Simulation summary

perovskite-type SrTiO3 in which calcium replaces 4 of the strontium atoms and hafnium replaces 4 of the titanium atoms in 8 formula units, one SQS realization, zero-stress geometry, s.g. P1 | r2SCAN+rVV10 (remark: not checked against measurements) | fractional contribution of oxygen to the valence band edge 0.96 | titanium character of the conduction-band-edge states 0.85 | hafnium character of the conduction-band-edge states 0.07 | oxygen character of the conduction-band-edge states 0.06
perovskite SrZrO3 with 1 In and 1 Ta both substituting for Zr per 8 formula units, most stable of the configurations tested, unstressed P-1 structure | r2SCAN+rVV10 (remark: not checked against measurements) | fractional contribution of oxygen to the valence band edge 0.86 | fractional contribution of indium to the valence band edge 0.10 | zirconium character of the conduction-band-edge states 0.48 | tantalum character of the conduction-band-edge states 0.40 | oxygen character of the conduction-band-edge states 0.08
perovskite-type BaTiO3 in which niobium replaces 1 of the titanium atoms and nitrogen replaces 1 of the oxygen atoms in 8 formula units, lowest-energy configuration found, relaxed to zero stress, space group Cm | r2SCAN+rVV10 (remark: not checked against measurements) | fractional contribution of oxygen to the valence band edge 0.63 | fractional contribution of nitrogen to the valence band edge 0.29 | fractional contribution of niobium to the valence band edge 0.05 | titanium character of the conduction-band-edge states 0.73 | niobium character of the conduction-band-edge states 0.18 | oxygen character of the conduction-band-edge states 0.07
(111)-oriented BaTiO3/BaSnO3 perovskite superlattice, periodic 2/2 stack of cation planes, vanishing stress tensor, sp. gr. R-3m | r2SCAN+rVV10 (remark: not checked against measurements; its symmetry isn't settled) | fractional contribution of oxygen to the valence band edge 0.99 | titanium character of the conduction-band-edge states 0.86 | oxygen character of the conduction-band-edge states 0.08